First-principles data

Within BEEF-vdW, trigonal Al2WTa5C4 (space group P-3m1, trigonal) is found to have a mean density of states in a window of roughly ±0.4 eV centred on E_F of 0.316 states/eV per atom.